DFT results

Q: What does WC give for the (110) surface plane of MgCu₅ (C2/m, no. 12) (thickness t = 10.0 Å) (remark: doubtful: it includes the strain energy of another functional's geometry)?
A: The surface energy is 1.92 J/m².

Q: What does PET-OMat-S (machine-learned potential) give for an arsenic substitutional on aluminum in Ti₃AlC₂ MAX phase (substitution level 1/8)?
A: The substitution energy is -0.76 eV.

Task: estimate the PBEsol result for Ta₄W₃ (R-3m, no. 166).
Answer: density of states within about 0.4 eV of the Fermi level 0.814 states/eV per atom

Task: estimate the r2SCAN+SOC result for the neutral phosphorus vacancy in Sr₄SnP (P4/mmm, no. 123) (24-atom simulation cell, with respect to the elemental phases) (remark: doubtful: it includes the strain energy of another functional's geometry).
Answer: defect formation energy 4.08 eV

Q: What does HSE06 give for a thin (11-20)-oriented layer of Mg₂PbS₃ (roughly 8 angstroms thick, using the ordered phase's crystallographic axes, outermost lead atoms replaced by zinc)?
A: The theoretical smallest direct gap is 2.073 eV.

Task: estimate the BEEF-vdW result for Hf₃Ta₃Ir₁₀ (P2/m, no. 10) (remark: doubtful: it includes the strain energy of another functional's geometry).
Answer: energy of mixing from Hf3Ir5 and Ta3Ir5 in the Pbam structure 6.107 meV/atom

Q: What does PBEsol give for the neutral platinum vacancy (site 4 of 4) in Mg₂Pt₉Ni (P4/mmm, no. 123) (48-atom supercell)?
A: The density of states within about 0.4 eV of the Fermi level is 0.978 states/eV per atom, the spin polarisation near the Fermi level is -0.55 % and the largest spin moment on one atom is 0.073 μB.

Task: estimate the r2SCAN+D3(BJ) result for HfTaTi₂Se₈ (Cm, no. 8).
Answer: density of states within about 0.4 eV of the Fermi level 0.379 states/eV per atom

Task: estimate the HSE06 result for the neutral antimony vacancy in GaGe₂Sb (I-42d, no. 122) (32-atom simulation cell, with respect to the elemental phases) (remark: doubtful: it includes the strain energy of another functional's geometry).
Answer: defect formation energy 3.38 eV

Q: What does PBEsol give for the (110) surface plane of MoPt₄ (I4/mmm, no. 139) (thickness t = 5.8 Å)?
A: The surface energy is 2.59 J/m².

Task: estimate the PBEsol result for Mg₅Rh₆Si (Cmmm, no. 65).
Answer: density of states within about 0.4 eV of the Fermi level 0.521 states/eV per atom

Q: What does HISS+SOC give for the (100) surface plane of ordered Mg₀.₂Cd₀.₄Hg₀.₄S (I-4m2, no. 119) (thickness t = 6.2 Å)?
A: The theoretical band gap is 2.54 eV.